DFT results

transition-state theory on r2SCAN+rVV10 predicts that the reaction O-H* + HfCl4 → O-HfCl3* + HCl at a full inhibitor layer of trimethoxy(propyl)silane (bound by Si(nPr)(OMe)3 + H* → SiC5H13O2* + CH4O; 2.8 per nm²), less one molecule per cell, on a-SiO₂ slab with 4.1 surface OH per nm² (A = 1.45 nm², P = 10 Pa) (remark: not checked against measurements; an unconfirmed saddle; one patch of a glass that a learned potential made; the slab has a lower form; with estimated vibrations) has a Arrhenius activation energy of the reaction from the adsorbed state (250 °C) of 0.45 eV, a log10 of the prefactor of the reaction from the adsorbed state in s⁻¹ (250 °C) of 13.1, a log10 of the rate constant of the reaction from the adsorbed state in s⁻¹ (250 °C) of 8.8, a log10 of the reverse rate constant in s⁻¹ (250 °C) of 10.5 and a log10 of the reaction probability per collision (250 °C) of 0.0.
HISS gives a single N-for-O substitution in an amorphous oxide with cation composition In:Ga:Zn = 5:1:3 (O site with Zn–O = 2.10 Å and In–O = 2.10, 2.12, 2.33 Å before defect formation, EF = E_CBM, chemical potentials from ½N₂ and ½O₂) (remark: a learned potential made the glass; not checked against measurements, and a related check on crystals missed; one site in one model) a formation energy (charge +1) of 6.70 eV and a formation energy (charge -1) of 3.86 eV.
r2SCAN-D4/SMD//B3LYP-D4 gives the aqueous oxidation of the Si-P bond of SiH2(OH)-PH2 (a cluster model of phosphorus-doped silicon) by peracetic acid (3 further explicit waters, etchant at 1 mol/L, multistep oxidation) (remark: this method missed its lab check) a Gibbs energy of the reactant complex relative to the separated reactants (25 °C) of 15.3 kJ/mol, a Gibbs energy of the first transition state relative to the separated reactants (P-O forms and O-O breaks, 25 °C) of 46.4 kJ/mol, a Gibbs energy of the first intermediate relative to the separated reactants (with the bond whole after the oxidant has split, 25 °C) of -287.7 kJ/mol, a Gibbs energy of the second transition state relative to the separated reactants (Si-O forms, 25 °C) of -267.0 kJ/mol, a Gibbs energy of the second intermediate relative to the separated reactants (adduct after the oxidant has split, 25 °C) of -324.2 kJ/mol and a Gibbs energy of the third intermediate relative to the separated reactants (with the bond whole after the oxidant has split, 25 °C) of -307.0 kJ/mol.
HSE06 on r2SCAN geometries predicts that an O atom (bonded to 2 Ga and 2 Zn; 2.92 Å from the defect) at an O vacancy (charge 0; the missing O was bonded to 2 Ga and 1 Zn; nearest metals Zn at 1.5 Å, Ga at 1.6 Å, Ga at 2.3 Å, Ga at 2.5 Å and Ga at 3.4 Å) in amorphous In-Ga-Zn oxide (In:Ga:Zn = 2:1:1) (remark: such values missed their lab check; a learned potential made the glass; the sign means little, as η is near 1) has a quadrupole coupling C_Q of ¹⁷O of 2.34 MHz.
one-shot HSE06 on r2SCAN+rVV10 orbitals and geometries predicts that an isolated slab of 10 cation layers cleaved from bulk rutile TiO₂ (P42/mnm) along the (001) plane (both in-plane lattice parameters strained by -2%, bare faces) (remark: not checked against measurements; one-shot gaps come out too wide in this compound; the k-mesh can miss a band edge) has an electron affinity (face with the higher vacuum level) of 2.88 eV, an electron affinity (face with the lower vacuum level) of 2.87 eV and a calculated band gap (counting any surface states) of 4.21 eV.
ωB97X-D3(BJ) gives the transition state of the gas-phase reaction Ru(C2H5)Cp(CO) + B(OH)(OSiH3)2 → RuH(OB(OSiH3)2)(C2H5)Cp(CO) (singlet path; second reactant: a molecular model of boron's hydroxyl; surface modeled: silica) a magnitude of the imaginary frequency of 1109 cm-1 and a total Hirshfeld charge on the first reactant's atoms of 0.26 e.
transition-state theory with Eckart tunneling on r2SCAN-D4//ωB97X-D3(BJ) gives the homogeneous gas-phase addition reaction Rh(acac)(1,5-COD) + SiH₄ → RhH(SiH₃)(acac)(1,5-COD) (acac: acetylacetonate, cod: 1,5-cyclooctadiene) (remark: the same calculation in ωB97M-V missed its lab check on rates; may be far slower at low pressure) a log10 of the rate constant in cm³ molecule⁻¹ s⁻¹ (100 °C, high-pressure limit) of -17.3, a log10 of the rate constant in cm³ molecule⁻¹ s⁻¹ (200 °C, high-pressure limit) of -16.5, a log10 of the rate constant in cm³ molecule⁻¹ s⁻¹ (300 °C, high-pressure limit) of -16.0 and a log10 of the rate constant in cm³ molecule⁻¹ s⁻¹ (400 °C, high-pressure limit) of -15.6.
transition-state theory on optB88-vdW//r2SCAN+rVV10 predicts that tetrakis(dimethylamido)hafnium adsorbed on a full inhibitor layer of butylphosphonic acid (bound by BuPO3H2 + OH* → PC4H10O3* + H2O; 4.5 per nm²) on hydroxylated m-ZrO₂(1̄11) surface (4.5 bridging OH/nm²) (in-plane cell area 1.33 nm²) (remark: not checked against measurements; the reference layer relaxed to a lower form; with estimated vibrations) has a Arrhenius activation energy of molecular desorption (250 °C) of 0.88 eV, a log10 of the rate constant of molecular desorption in s⁻¹ (150 °C) of 8.5, a log10 of the rate constant of molecular desorption in s⁻¹ (250 °C) of 10.6 and a log10 of the rate constant of molecular desorption in s⁻¹ (350 °C) of 11.9.
transition-state theory on optB88-vdW//r2SCAN+rVV10 predicts that the reaction Ge-H* + SiH2Cl2 → Ge-Cl* + SiH3Cl on (2×1)-reconstructed Si₀.₅Ge₀.₅(100) with each dimer atom capped by one H (A = 1.22 nm², P = 10 Pa) (remark: r2SCAN+rVV10 missed its lab check on sticking probabilities; one random arrangement of the alloy) has a log10 of the net rate per site in s⁻¹, ignoring competing reactions (150 °C) of -9.5, a log10 of the net rate per site in s⁻¹, ignoring competing reactions (250 °C) of -7.6, a log10 of the net rate per site in s⁻¹, ignoring competing reactions (350 °C) of -6.2 and a log10 of the net rate per site in s⁻¹, ignoring competing reactions (450 °C) of -5.2.
ωB97M-V//ωB97X-D3(BJ) gives the homogeneous gas-phase protolytic reaction between RhCl₃ and HCOOH producing Rh(HCOO)Cl₂ and HCl a Eckart tunneling factor at the highest transition state (100 °C, singlet path) of 1, a Eckart tunneling factor at the highest transition state (200 °C, singlet path) of 1, a Eckart tunneling factor at the highest transition state (300 °C, singlet path) of 1 and a Eckart tunneling factor at the highest transition state (400 °C, singlet path) of 1.
HSE gives polar Pca2₁ ZrO₂ with cation-site fractions of 6.25% Al and 3.12% W (mechanically free, single Zr₂₉Al₂WO₆₄ SQS, monodomain, long axis as 1, polarization as 3, sign of P taken from the fluorite reference) (remark: not checked against measurements; uncertain, as one strain is very soft) a piezoelectric constant d33 of -3.3 pm/V, a piezoelectric constant d31 of -10.7 pm/V, a piezoelectric constant d32 of -2.1 pm/V, a piezoelectric constant d15 of -14.5 pm/V and a piezoelectric constant d24 of 9.9 pm/V.
optB88-vdW//rev-vdW-DF2 predicts that the reaction Rh(EtCp)(CO)2(g) → Rh(s) + cyclo[C(CHCH3)CHCHCHCH](g) + 2 CO(g) + 1/2 H2(g) (remark: this method missed its lab check, putting depositions too far uphill) has an electronic reaction energy of 2.43 eV, a reaction free energy with each gas at 1 bar (200 °C) of 0.44 eV, a reaction free energy with each gas at 1 bar (300 °C) of 0.07 eV and a reaction free energy with each gas at 1 bar (400 °C) of -0.28 eV.